hexagonal Au3 In3 Pd2 (space group P-62m) by DFT (r2SCAN) (remark: on (11−21)) → potential of zero charge (r2SCAN) -0.08 V, area-specific electrochemical double-layer capacitance at the r2SCAN level 15.9 μF/cm²